{"formula": "La2Pt4Ga3Sb", "sg": "P-4m2", "xc": "r2SCAN", "formation energy from the elements [eV per atom]": -1.0}